First-principles data

[DFT (r2SCAN)] MgNiGe2 (Cmcm, no. 63): shear modulus = 37.3 GPa, Young's modulus = 98.8 GPa, Poisson ratio = 0.32, density = 6.07 g/cm³, hydrostatic bulk modulus = 92.9 GPa, universal anisotropy index = 0.71
[DFT (r2SCAN)] Ni3CoSe4 (P-43m, no. 215): shear modulus = 23.4 GPa, Young's modulus = 61.2 GPa, Poisson ratio = 0.30, density = 6.14 g/cm³, hydrostatic bulk modulus = 52.2 GPa, universal anisotropy index = 0.05
[r2SCAN+rVV10] LaYS3 (P21/m, no. 11): shear modulus = 35.6 GPa, Young's modulus = 92.1 GPa, Poisson ratio = 0.29, density = 4.31 g/cm³, hydrostatic bulk modulus = 73.8 GPa, universal anisotropy index = 0.18
[DFT (r2SCAN)] CaYAu2Ga4 (Amm2, no. 38): shear modulus = 53.7 GPa, Young's modulus = 134 GPa, Poisson ratio = 0.25, density = 8.67 g/cm³, hydrostatic bulk modulus = 88.6 GPa, universal anisotropy index = 0.30
[DFT (r2SCAN)] Sr2Ga7Sn (P-4m2, no. 115): shear modulus = 19.4 GPa, Young's modulus = 52.0 GPa, Poisson ratio = 0.34, density = 5.82 g/cm³, hydrostatic bulk modulus = 54.7 GPa, universal anisotropy index = 12
[DFT (r2SCAN)] Hf3V8Mo (P3m1, no. 156): shear modulus = 9.1 GPa, Young's modulus = 26.9 GPa, Poisson ratio = 0.47, density = 9.24 g/cm³, hydrostatic bulk modulus = 170 GPa, universal anisotropy index = 4.3
[DFT (r2SCAN)] ScNi8P2 (C2/m, no. 12): shear modulus = 74.8 GPa, Young's modulus = 199 GPa, Poisson ratio = 0.33, density = 7.51 g/cm³, hydrostatic bulk modulus = 198 GPa, universal anisotropy index = 0.80
[DFT (r2SCAN)] Ni2VGa (Fm-3m): shear modulus = 47.5 GPa, Young's modulus = 132 GPa, Poisson ratio = 0.39, density = 8.36 g/cm³, hydrostatic bulk modulus = 206 GPa, universal anisotropy index = 15
[DFT (r2SCAN)] Na4Ga3Ge3O12Cl (P-43n): shear modulus = 20.8 GPa, Young's modulus = 55.4 GPa, Poisson ratio = 0.34, density = 3.27 g/cm³, hydrostatic bulk modulus = 56.4 GPa, universal anisotropy index = 0.46
[DFT (r2SCAN)] L12 YAl3 (Pm-3m, no. 221): shear modulus = 70.5 GPa, Young's modulus = 165 GPa, Poisson ratio = 0.17, density = 3.69 g/cm³, hydrostatic bulk modulus = 82.4 GPa, universal anisotropy index = 0.00 [lab value: YAl3 (phase not stated): density = 3.613 g/cm³ (X-ray density)]
[DFT (r2SCAN)] ScMoSi (Pnma, no. 62): shear modulus = 92.5 GPa, Young's modulus = 230 GPa, Poisson ratio = 0.24, density = 5.54 g/cm³, hydrostatic bulk modulus = 150 GPa, universal anisotropy index = 0.34
[r2SCAN+rVV10] C10H10BrClN2OS (P-1, no. 2): shear modulus = 4.6 GPa, Young's modulus = 12.5 GPa, Poisson ratio = 0.34, density = 1.84 g/cm³, hydrostatic bulk modulus = 12.7 GPa, universal anisotropy index = 4.1